{"formula": "initially bare amorphous HfO2, after replacing 7.5 O per nm² by 2 Cl each", "case": "removal of one surface atom as HfCl4(g), 1.20 nm² cell", "xc": "rev-vdW-DF2//r²SCAN+rVV10", "remark": "not checked against measurements; a rebuilt layer, which a real surface needn't reach; an upper bound; one patch of a glass that a learned potential made; the slab may be too thin", "lowest removal energy found among the sites, with any ligands supplied by the surface [eV]": 0.88}
{"formula": "initially clean Si(111)-(2×2) adatom–rest-atom surface after adsorption of 7.8 H atoms per nm²", "case": "removal of one surface atom as SiH2(g), 1.53 nm² cell", "xc": "rev-vdW-DF2//r²SCAN+rVV10", "remark": "not checked against measurements; a rebuilt layer, which a real surface needn't reach; an upper bound", "lowest removal energy found among the sites, with any ligands supplied by the surface [eV]": 4.37}
{"formula": "Cl-covered Ag(111) at a coverage of 13.9 Cl atoms/nm², starting from the clean surface", "case": "removal of one surface atom as Ag(g), 0.86 nm² cell", "xc": "rev-vdW-DF2//r²SCAN+rVV10", "remark": "not checked against measurements; a rebuilt layer, which a real surface needn't reach; an upper bound", "lowest removal energy found among the sites, with any ligands supplied by the surface [eV]": 2.91}
{"formula": "OH-terminated a-Ta2O5 with 0.8 HF/nm² adsorbed (rearranged structure)", "case": "removal of one surface atom as H2O(g), 1.27 nm² cell", "xc": "HSE06//r²SCAN+rVV10", "remark": "not checked against measurements; an upper bound; one patch of a glass that a learned potential made", "lowest removal energy found among the sites, with any ligands supplied by the surface [eV]": 0.91}